Simulation summary

crystal, symmetry, system, method, remark, result, expt.
VW, R-3m, -, PW91, -, N(E) within ~0.2 eV of EF 1.115 states/eV per atom; mean magnitude of the group velocity on the Fermi surface 4.505 10⁵ m/s, -
rhombohedral C3 Hf1 N1 Ti3, R3m, -, GFN1-xTB (tight binding), -, lowest zone-centre optic mode frequency (negative when imaginary) 97.70 cm-1, -
3R-MoS2, -, -, LDA, -, GH 48.41 GPa; Hill-averaged Young's modulus 117.2 GPa; c11 248.7 GPa; c12 64.35 GPa; c13 19.59 GPa, MoS2 (phase not stated): Young's modulus = 270 GPa (single and few-layer)
monoclinic Mg6 S1 Te5, Cm, -, PET-OMat-S (machine-learned potential), -, lowest zone-centre optic mode frequency (negative when imaginary) 39.09 cm-1, -
α-SnCN2H5I3, Amm2, +1.5% uniaxial strain along [010], LDA, -, computed VBM–CBM gap 0.30 eV, -
orthorhombic ordered Zr0.25Hf0.75O2, C222, -, MACE-MPA-0 (machine-learned potential), without LO-TO splitting, highest phonon wavenumber at q = 0 (without LO–TO splitting) 702 cm-1, -
Sc3In2N5, I4/mmm, -1% biaxial strain in the (001) plane, PBEsol, -, perpendicular strain ε⊥ along the (001) normal 0.778 %, -
Mo1 Re1 S4, -, 2D form, LDA, -, N(E) within ~0.2 eV of EF 0.482 states/eV per atom, -
defect chalcopyrite ZnGa2Se4, I-4, -, r2SCAN, -, volume per atom 24.2 Å^3/atom, -
rhombohedral B1 In1 P2, R3m, -, r2SCAN, -, computed VBM–CBM gap 0.25 eV, -
HfVO4, Pc, -, PBEsol, -, N(E) within ~0.4 eV of EF 0.348 states/eV per atom; DOS spin polarization near EF 97.24 %; maximum local spin moment 0.752 Bohr magnetons, -
hexagonal C2 N3 Nb4 W1, P-6m2, -, RPBE, -, computed VBM–CBM gap 0.00 eV, -
monoclinic In2 N4 Sc1 Y1, Cm, under +1.5% shear between [001] and [010], PBEsol, doubtful, reciprocal of the direction-averaged inverse hole effective mass 0.552 m_e, -
rhombohedral Cd1 S1 Se1 Sn1, R3m, -, MACE-MPA-0 (machine-learned potential), -, formation energy -0.45 eV per atom, -
cubic NaTaO3, Pm-3m, -, r2SCAN, doubtful, lowest zone-centre optic mode frequency (negative when imaginary) 43.98 cm-1, -
marcasite-type RuAs2, Pnnm, -, rev-vdW-DF2, doubtful: it includes the strain energy of another functional's geometry, formation energy -0.33 eV per atom, -
orthorhombic Al1 O4 Ta1, Cmmm, "+2% biaxial strain in (100), no Poisson relaxation", PET-OMAD-S (machine-learned potential), -, E(ε) − E(0) 14.60 meV/atom; average of the two in-plane principal stresses (tension taken as positive) 10.78 GPa, -
BiGaSe2Te, -, sheet, PBEsol, -, "computed direct gap Eg,dir 0.749 eV", -
RuNiSi4, C2/m, -, PBEsol, doubtful: it includes the strain energy of another functional's geometry, formation energy -0.45 eV per atom, -
monoclinic Ni2 Pd1 Ru1 Si4, Pm, "ε_[010] = +2.25%, uniaxial", PBEsol, -, N(E) within ~0.2 eV of EF 0.290 states/eV per atom; E(ε) − E(0) 2.515 meV/atom; axial stress under uniaxial loading (tensile positive) 2.367 GPa, -
tetragonal ordered Ba0.5Ca0.5HfO3, P4/mmm, -, HSE06+D3(BJ), -, "computed direct gap Eg,dir 5.515 eV", -
beta-Si3N4, -, ε_biax = -1.2% in the (0001) plane, PBEsol, -, E(ε) − E(0) 5.393 meV/atom; average of the two in-plane principal stresses (tension taken as positive) -6.760 GPa, -
B2 LiMg, Pm-3m, at 3 GPa, MEAM (force field), without LO-TO splitting, highest phonon wavenumber at q = 0 (without LO–TO splitting) 290 cm-1, -
tetragonal Pb3 S1 Te2, I4/mmm, "uniaxially strained by +2.4% along [001], zero transverse strain", PBE, -, E(ε) − E(0) 5.549 meV/atom; axial stress under uniaxial loading (tensile positive) 2.084 GPa, -
Ruddlesden-Popper Sr2SnO4, I4/mmm, -, PBEsol, -, volume per atom 14.8 Å^3/atom, -
In3GaAl2N6, P3m1, -, PBEsol, -, volume per atom 13.1 Å^3/atom, -
monoclinic ordered Cs0.5Rb1.5Se3, Cm, ε_biax = -4.5% in the (001) plane, revPBE, -, CBM effective mass 0.45 m_e, -
orthorhombic ordered In0.5Ga0.25Al0.25Sb, Pmm2, -, PBE, -, formation energy -0.13 eV per atom, -
Nb, -, -, WC, -, bulk modulus 182 GPa, bulk modulus = 170 GPa (bcc)
rhombohedral ordered Ga0.2Al0.8As, R3m, ε_biax = -1% in the (11-20) plane, PBEsol, -, perpendicular strain ε⊥ along the (11-20) normal 0.652 %, -
trigonal ordered Mg0.5Cd0.5Te, P3m1, -, PBE, -, ρ 4.631 g/cc; average nearest-neighbor distance 2.829 Å; lattice parameter a 4.633 Å; lattice parameter c 7.561 Å; Te-site bond length averaged over the 4 nearest neighbours 2.837 Å, -
YLuTa2O8, P2, -, PBE, -, volume per atom 12.5 Å^3/atom, -